Calculated properties

## ordered Sn₀.₁₂₅Si₀.₈₇₅ in P3m1, +1% isotropic strain within the (0001) plane
rev-vdW-DF2 results
average DOS within approximately ±0.2 eV of the Fermi level: 0.076 states/eV per atom